CaAg₂SiSe₄ (I222, no. 23), (100) surface, 7.0 Å thick film by DFT-HSE06 (remark: doubtful: the cells may differ in a second way, such as a distortion that only some of them made, so their differences needn't come from the stated change) -> calculated electronic band gap 1.92 eV
BiGaSe₃ (P2₁/m, no. 11), (010) surface, 11.7 Å thick film by DFT-r2SCAN -> calculated electronic band gap 1.56 eV
ZrNi2Si2 (I4/mmm) by DFT-HSE06 -> calculated electronic band gap 0.00 eV
MgMnP (P4/nmm, no. 129) by DFT-HSE06 -> calculated electronic band gap 0.00 eV
AgBr, slab model of the (110) surface, thickness ≈ 14 Å by HSEsol -> calculated electronic band gap 1.92 eV
V5MoMn4 (P4/mmm), (101) surface, 5.6 Å film by DFT-HSE06 -> calculated electronic band gap 0.00 eV
ScAgSe2 (P212121), (100) surface, 7.9 Å film by DFT-HSE06 -> calculated electronic band gap 2.54 eV
Sr₄Hf₃TiO₁₁ (Pm, no. 6) by DFT-HSE06 (remark: doubtful) -> calculated electronic band gap 0.44 eV
Sc₂Pd₄ZnIn (R-3m, no. 166), (10-10) surface, 6.5 Å thick film by DFT-PBEsol -> calculated electronic band gap 0.00 eV
Hf3Si (I-4), (100) surface, 10.8 Å film by DFT-HSE06 -> calculated electronic band gap 0.00 eV
Rh₃CuZn₂, slab model of the (010) surface, roughly 13 Å in thickness, corresponding to a {110} face of the cubic parent by DFT-r2SCAN -> calculated electronic band gap 0.00 eV
K₂MgZrSe₄ (P2/m, no. 10) by MVS -> calculated electronic band gap 1.37 eV
Ba₂SrSeO₆ (Fm-3m, no. 225) by mBEEF -> calculated electronic band gap 3.54 eV
FrRbK₂Cl₄ (P2/m, no. 10) by DFT-HSE06 -> calculated electronic band gap 5.95 eV
TiMnSe₄ (C2/m, no. 12), free-standing 2D crystal, 1L by DFT-HSE06 -> calculated electronic band gap 0.00 eV
LaSc₅Zn₄ (P4/mmm, no. 123), (101) surface, 9.8 Å thick film by DFT-r2SCAN -> calculated electronic band gap 0.00 eV